First-principles data

crystal	theory	elastic stiffness constant C33 [GPa]	elastic stiffness constant C44 [GPa]	elastic stiffness constant C66 [GPa]	experiment
body-centered cubic rubidium	LAK	3.5	1.8	1.8	C44 1.64 GPa (single crystal, 298 K)